DFT results

rev-vdW-DF2 gives an ordered monolayer of the carboxylic acid C7H6O2 (R-COOH → RCOO* + H*, R = phenyl, H* on a surface anion) on bare α-Al2O3(0001) (3.41 molecules per nm², 2 per cell) a mean number of bonds to the surface of 1.5 per molecule and a mean bond length from the molecule's O to the surface's Al of 1.84 Å.

rev-vdW-DF2 predicts that an ordered monolayer of the thiol C7H8S (R-SH → RS* + H*, R = benzyl, H* on a surface anion) on bare monoclinic HfO2(-111) (2.29 molecules per nm², 1 per cell) has a mean number of bonds to the surface of 2 per molecule and a mean bond length from the molecule's S to the surface's Hf of 2.73 Å.

rev-vdW-DF2 gives an ordered monolayer of the carboxylic acid C13H10O2 (R-COOH → RCOO* + ½ H2, R = biphenyl-4-yl) on bare TiN(100) (3.2 molecules per nm², 2 per cell) a mean number of bonds to the surface of 2 per molecule and a mean bond length from the molecule's O to the surface's Ti of 2.08 Å.